Calculated properties

Within r²SCAN+rVV10, a vacuum-separated Hf0.5Zr0.5O2 (100) slab containing 6 cation planes and constructed from the non-centrosymmetric orthorhombic structure (space group Pca2_1) (polar axis c, Hf and Zr in alternate planes, 1×2 cell, bare, doped with 1 Ca for Hf and 1 O vacancy per 51 Å² cell, dopants in the middle layers) (remark: not checked against measurements; the doped film is only metastable) is found to have a mean change on doping in the bond vectors of cation layer 1 (counted from the face with the higher vacuum level before doping) of 0.31 Å, a mean change on doping in the bond vectors of cation layer 2 (counted from the face with the higher vacuum level before doping) of 0.37 Å, a mean change on doping in the bond vectors of cation layer 3 (counted from the face with the higher vacuum level before doping) of 0.35 Å, a mean change on doping in the bond vectors of cation layer 4 (counted from the face with the higher vacuum level before doping) of 0.10 Å, a mean change on doping in the bond vectors of cation layer 5 (counted from the face with the higher vacuum level before doping) of 0.04 Å and a mean change on doping in the bond vectors of cation layer 6 (counted from the face with the higher vacuum level before doping) of 0.02 Å. Within r²SCAN+rVV10, a free-standing (-111) film of 6 cation layers cut from monoclinic (P21/c) ZrO2 (bare, doped with 2 N for O and 1 O vacancy per 44 Å² cell, dopants in the outermost cation layer) (remark: not checked against measurements) is found to have a mean change on doping in the bond vectors of cation layer 1 (counted from the face near the dopants) of 0.41 Å, a mean change on doping in the bond vectors of cation layer 2 (counted from the face near the dopants) of 0.07 Å, a mean change on doping in the bond vectors of cation layer 3 (counted from the face near the dopants) of 0.02 Å, a mean change on doping in the bond vectors of cation layer 4 (counted from the face near the dopants) of 0.01 Å, a mean change on doping in the bond vectors of cation layer 5 (counted from the face near the dopants) of 0.00 Å and a mean change on doping in the bond vectors of cation layer 6 (counted from the face near the dopants) of 0.01 Å.